* the reaction SiCl4* → SiCl3* + Cl* on Si-terminated Mo3Si(110) precovered with 4.4 Cl per nm², 1.35 nm² cell: r²SCAN+rVV10//rev-vdW-DF2 (remark: the same calculation in rev-vdW-DF2 missed its lab check on clean surfaces' barriers; any barrier to entering the layer is left out; DFT didn't follow the whole path) saddle-point energy with respect to the gaseous reactant -0.27 eV
* added Co atom in a-LaAlO$_3$, Fermi energy at midgap: PBEsol on r²SCAN geometries (remark: not checked against measurements; a learned potential made the glass) most stable charge state 2 e